* Ti3Ta2NbC6 [P-3m1]: PET-OMAD-S (machine-learned potential) lowest zone-center optical phonon frequency (negative if imaginary) 78.84 cm-1
* rhombohedral Hg7S2Te5 [No. 160]: PET-MAD-S 1.6 (machine-learned potential) average volume per atom 33 Å³/atom
* orthorhombic Cs2GeP2 [No. 72], ε_biax = -1.2% in the (100) plane: PET-MAD-S 1.6 (machine-learned potential) total energy per atom referenced to zero strain 1.717 meV atom⁻¹, direction-averaged in-plane stress σ_ip (positive for tension) -0.664 GPa
* rhombohedral germanium(IV) selenide [No. 166], using the PtSe2 cell parameters: r2SCAN+rVV10 DOS near E_F (about ±0.2 eV) 0.320 states/eV per atom, Fermi velocity averaged over the Fermi surface 4.077 10⁵ m/s
* VPt2Al [Fm-3m]: r2SCAN n(589 nm) 1.708, extinction coefficient at 193 nm 2.090
* monoclinic Sc2NbSiO7 [No. 8]: AM05+U (remark: doubtful: a missing or small moment may come from starting with too little spin, or none) DOS near E_F (about ±0.4 eV) 0.382 states/eV per atom
* Pb4SnTe5 [R-3m]: r2SCAN (remark: without LO-TO splitting) highest phonon wavenumber at q = 0 (without LO–TO splitting) 127 cm-1
* R-diniobium pentoxide, shear strain of +1.8% between the [010] and [001] directions: r2SCAN static dielectric constant ε_0 22; vs experiment: unstrained Nb2O5 (amorphous): static permittivity 40
* monoclinic Cd7S4TeSe2 [No. 8]: r2SCAN formation enthalpy -0.8 eV per atom
* trigonal LiYSe2 [No. 164]: SCAN (remark: doubtful: it includes the strain energy of another functional's geometry) formation enthalpy -1.9 eV per atom
* gamma-trigermanium tetranitride [No. 227], under uniaxial strain of -1% in the [001] direction: rMS-RPBEl total energy per atom referenced to zero strain -0.264 meV atom⁻¹, uniaxial stress (tension positive) -2.545 GPa
* reidite (zirconium(IV) silicate) [No. 88]: HSE06 calculated bandgap energy 6.0 eV; vs experiment: ZrSiO4 (phase not stated): band gap 6.5 eV
* cubic ZrPdAuSn [No. 216], using the ZrPdCuSn cell parameters: MS2 (remark: doubtful) Fermi velocity averaged over the Fermi surface 7.037 10⁵ m/s
* tetragonal TaNb2C3 [No. 129]: PBEsol average volume per atom 11 Å³/atom
* orthorhombic ordered Sr0.5Ca0.5Rh2Sn2 [No. 65]: r2SCAN+rVV10 DOS near E_F (about ±0.2 eV) 0.366 states/eV per atom
* monoclinic InGaAlN3 [No. 8]: PBEsol average volume per atom 12 Å³/atom